Computed values

We ran DFT-PBEsol on neodymium-doped ZrO₂ in the polar Pca2_1 phase, Nd on 6.25% of cation sites with compensating V_O on 1.56% of O sites ((111) film at 0% biaxial strain, one quasi-random Zr30Nd2O63 cell) (remark: not checked against measurements) and found that its cell parameter a is 5.274 angstrom, its unit-cell parameter b is 5.076 angstrom and its unit-cell edge c is 5.115 angstrom.
We ran rev-vdW-DF2 on the reaction Cu(CH3N(CH3)CH2C(CH3)O)(dmap)* → Cu(dmap)* + CH3N(CH3)CH2C(CH3)O* on Cu(111) (dmap: 1-dimethylamino-2-propoxide) (remark: this method puts whole depositions too far uphill) and found that its reaction energy for separately adsorbed reactants and products is 0.10 eV.
When a free-standing (-111) film of 6 cation layers cut from monoclinic (P21/c) HfO2 (bare, doped with 2 In for Hf and 1 O vacancy per 44 Å² cell, dopants in the second cation layer) is calculated with r²SCAN on r²SCAN+rVV10 geometries (remark: the same calculation in r2SCAN+rVV10 missed its lab check), the segregation energy from the film's middle (negative if favorable) is -0.055 eV per In.
When O-site N in amorphous In-Zn mixed oxide ([In]:[Zn] = 1:2) (at an O site originally bonded to Zn at 1.95 Å, Zn at 1.98 Å, In at 2.17 Å, In at 2.28 Å, Fermi level at the conduction band minimum, against ½N2 and ½O2) is calculated with HISS (remark: a learned potential made the glass; not checked against measurements, and a related check on crystals missed; one site in one model), the energy required to form the defect in charge state +1 is 6.01 eV and the energy required to form the defect in charge state -1 is 4.44 eV.
When a H interstitial complexed with a F interstitial (Hᵢ–Fᵢ) in low quartz (silica) (charge -1, spin 1/2, about C1 symmetry, nucleus: Si with 4 O at 1.66 to 1.72 Å and 1 F at 1.70 Å, 2.18 Å from the atom with the most spin) is calculated with DD-PBE0 on HSE06 geometries (remark: this charge is never the stable one), the N↑ − N↓ in the atom's Voronoi cell is 0.002 electrons.
We ran HSE06 (relaxed in HSE06) on a peroxide O-O dimer (self-trapped holes, defect charge +2) in amorphous In-Zn-O (1:1 In:Zn) (on atoms within a few Å of an O site at the top of the valence band, originally bonded to Zn at 1.95 Å, Zn at 1.97 Å, Zn at 2.00 Å, In at 2.23 Å) (remark: a learned potential made the glass; not checked against measurements, and a related check on crystals missed; one site in one model) and found that its charge-state transition level (2+/0) under the CBM is 1.44 eV and its charge-state transition level (2+/0) referenced to the VBM is 0.53 eV.
We ran optB88-vdW//rev-vdW-DF2 on ScBr3 (space group R-3) (remark: not checked against measurements; has imaginary modes) and found that its Gf at 200 °C vs. solid Sc and Br₂ gas at 1 bar (harmonic) is -1.780 eV/atom, its Gf at 300 °C vs. solid Sc and Br₂ gas at 1 bar (harmonic) is -1.722 eV/atom and its Gf at 400 °C vs. solid Sc and Br₂ gas at 1 bar (harmonic) is -1.665 eV/atom.
When the gas-phase ion-pair formation e⁻ + SbH2(NMe2) → SbH(NMe2)⁺ + H⁻ + e⁻ is calculated with r²SCAN-D4//ωB97X-D3(BJ) (remark: not checked against measurements), the reaction threshold energy from thermochemistry at 0 K is 8.64 eV.
When the gas-phase oxidative addition Ru(C6H6) + SiH2Cl2 → Ru(SiH2Cl)(C6H6)Cl is calculated with PW6B95-D3(BJ)//ωB97X-D3(BJ) (ωB97X-V for some structures) (remark: the same calculation in ωB97M-V missed its lab check on transition metals' reaction enthalpies), the enthalpy change of the reaction at 298 K is -195.5 kJ/mol.
We ran DFT-r2SCAN on an O atom (bonded to 2 Ga and 1 Zn at 1.80 to 1.97 Å) in amorphous InGaZnO₄ quenched at 270 K/ps (defect-free, quenched sample 3) (remark: such values missed their lab check; a learned potential made the glass) and found that its nuclear quadrupole coupling constant C_Q of ¹⁷O is 5.12 MHz and its η (EFG) is 0.34.
When the reaction Si-C + H2O → Si-OH + H-C of one molecule with one Si-C bond in a-SiC:H (42 at.% H, Si₄₀C₄₄H₆₀) (at one 1.91 Å bond picked for a low product, with the attacked Si bonded to 1 H and 3 C, and the leaving C to 1 H and 3 Si at angles of 101°, 103° and 131° to the bond) is calculated with rev-vdW-DF2 on r²SCAN+rVV10 geometries (remark: not checked against measurements; the glass is a bond-switching model), the initial-state energy (molecule next to the bond) referenced to the free gas and the bare glass is -0.08 eV.
We ran DFT-r2SCAN on a H interstitial complexed with Si on a lattice site (Hᵢ–Si_Ge) in Ge (germanium) (at the measured lattice, charge +1, C3v symmetry, local vibrational mode: the 3rd highest of 4, a bend or wag of H across its bonds to Si and Ge, 2-fold degenerate) and found that its harmonic vibrational wavenumber is 362 cm-1, its ω_harm (64-site cell, 1 k-point) is 369 cm-1 and its harmonic vibrational frequency with silicon-30 substituted for the defect's silicon-28 atom is 361 cm-1.